[r2SCAN meta-GGA] Sr6Pt2In (Immm, orthorhombic): plasma frequency = 2.09 eV, rms Fermi velocity = 3.10 ×10⁵ m/s, resistivity times mean free path = 39.4 ×10⁻¹⁶ Ω m², lowest plasma frequency = 1.50 eV, highest plasma frequency = 2.60 eV, resistivity times mean free path along best axis = 31.1 ×10⁻¹⁶ Ω m²
[r2SCAN + SOC] Ba2CaC6O6N6 (R-3, rhombohedral): valence spin splitting = 0.00 meV, valence spin splitting coefficient α = 0.00 eV Å, conduction spin splitting = 0.00 meV, conduction spin splitting coefficient α = 0.00 eV Å
[r2SCAN+rVV10] K2NiVS4 (Fddd): nearest neighbours (V–S) = 2.17 Å, nearest neighbours (Ni–S) = 2.22 Å, nearest neighbours (K–S) = 3.28 Å
[r2SCAN+rVV10] zirconium nitride bromide (R-3m, rhombohedral): shear modulus = 25.9 GPa, Young's modulus = 67.0 GPa, Poisson ratio = 0.29, density = 5.47 g/cm³, hydrostatic bulk modulus = 40.9 GPa, universal anisotropy index = 4.7